Task: estimate the a fit to the RPA's screening (on r²SCAN's bands) result for BeGa2Se4 (I-42m).
Answer: screening wavenumber 1.22 Å⁻¹